Calculated properties

When MoOCl2* → MoOCl* + Cl* on Mo(111) is calculated with rev-vdW-DF2 (remark: this method missed its lab check), the activation barrier relative to the adsorbed reactant is 0.28 eV.

When Al(CH3)F* → AlF* + CH3* on Al/Co-terminated CoAl(110) is calculated with RPBE//rev-vdW-DF2, the activation barrier relative to the adsorbed reactant is 0.37 eV.

We ran r2SCAN+rVV10//rev-vdW-DF2 on H transfer from adsorbed (CH3)3CN to the Mo/Si-terminated tetragonal MoSi2(110) surface to give CH3C(CH2)(CH3)N* and H* (remark: the same calculation in rev-vdW-DF2 missed its lab check) and found that its activation barrier relative to the adsorbed reactant is 1.22 eV.

We ran optB88-vdW//rev-vdW-DF2 on Mo(NH2)(CO)4* dissociation to Mo(NH)(CO)4* and H* on the Mo/N termination of β-Mo2N(001) (remark: the same calculation in rev-vdW-DF2 missed its lab check; only an estimate, as no saddle converged) and found that its activation barrier relative to the adsorbed reactant is 1.16 eV.

We ran RPBE//rev-vdW-DF2 on CH3CNHCH* → CH3CNCH* + H* on Ir(111) and found that its activation barrier relative to the adsorbed reactant is 2.07 eV.

We ran rev-vdW-DF2 on the reaction RuH* → Ru* + H* on Ru/Si-terminated CsCl-type RuSi(110) (remark: this method missed its lab check) and found that its activation barrier relative to the adsorbed reactant is 0.46 eV.

When SiH3OH* → SiH2OH* + H* on W(110) is calculated with r2SCAN+rVV10//rev-vdW-DF2 (remark: the same calculation in rev-vdW-DF2 missed its lab check; it probably has a faster way to split), the activation barrier relative to the adsorbed reactant is 0.03 eV and the apparent activation barrier, referenced to the gas-phase reactant is -3.30 eV.

We ran r2SCAN+rVV10//rev-vdW-DF2 on CH3F* → CH3* + F* on the Al-terminated Al3Ti(110) surface (remark: the same calculation in rev-vdW-DF2 missed its lab check; may include the slab's own magnetism) and found that its activation barrier relative to the adsorbed reactant is 0.53 eV and its apparent activation barrier, referenced to the gas-phase reactant is 0.25 eV.

When the reaction SiI3CH2CHCH2* → SiI2CH2CHCH2* + I* on Ni-terminated δ-Ni2Si(100) (axes b < a < c) is calculated with rev-vdW-DF2 (remark: this method missed its lab check), the activation barrier relative to the adsorbed reactant is 0.40 eV and the apparent activation barrier, referenced to the gas-phase reactant is -2.05 eV.

When the reaction Ru(dmbd)(CO)2* → Ru(dmbd)(CO)* + CO* on Ru(10-11) (dmbd: 2,3-dimethylbutadiene) is calculated with optB88-vdW//rev-vdW-DF2 (remark: the same calculation in rev-vdW-DF2 missed its lab check), the activation barrier relative to the adsorbed reactant is 0.20 eV.

We ran RPBE//rev-vdW-DF2 on the reaction SiN* → N* + Si* on Si-terminated NiSi2(111) (remark: the surface itself rearranges) and found that its activation barrier relative to the adsorbed reactant is 1.03 eV.

We ran RPBE//rev-vdW-DF2 on bond scission in adsorbed SiHBr yielding SiBr* + H* on the Si/Ti-terminated (131) plane of the C54 polymorph of TiSi2 (Miller indices for a < b < c) (remark: further bonds break past the saddle; the top lies below the separated reactants or products) and found that its activation barrier relative to the adsorbed reactant is 0.37 eV.

When the surface reaction CH3C(O)2CHC(CH3)O(ads) → acac(ads) + O(ads) on Rh(211) (acac: acetylacetonate) is calculated with optB88-vdW//rev-vdW-DF2 (remark: the same calculation in rev-vdW-DF2 missed its lab check), the activation barrier relative to the adsorbed reactant is 0.35 eV.

We ran optB88-vdW//rev-vdW-DF2 on the elementary step CH3N* → CH2N* + H* at the N/Ti-terminated (100) surface of TiN (remark: the same calculation in rev-vdW-DF2 missed its lab check) and found that its activation barrier relative to the adsorbed reactant is 1.00 eV.

We ran RPBE//rev-vdW-DF2 on CCCCC* → CCC* + C2* on Al/Ir-terminated IrAl(110) and found that its activation barrier relative to the adsorbed reactant is 1.32 eV.

We ran rev-vdW-DF2 on the elementary step CH3NHCH2* → CH3NHCH* + H* on the Si-terminated (011) surface of MnP-type RhSi (axes b < a < c) (remark: this method missed its lab check) and found that its activation barrier relative to the adsorbed reactant is 0.75 eV.